Computed values

## HfTiN₂O (I4mm)
GGA-PBEsol results
remark: without LO-TO splitting
highest zone-center phonon: 803 cm⁻¹